DFT results

formula  symmetry  case  functional  specific surface energy [J m-2]
(001)-oriented tetragonal Cu8PbCa7O16 surface  P4/mmm, #123  -  DFT (r2SCAN)  1.07
(10-11)-oriented rhombohedral carbonyl sulfide surface  R3m, #160  -  r2SCAN+rVV10  0.12
Cs4PbMg3I12  R-3m  (01-15) surface  DFT (r2SCAN)  0.11
(110)-oriented orthorhombic GaBAs2 surface  Pna21, #33  -  DFT (r2SCAN)  0.76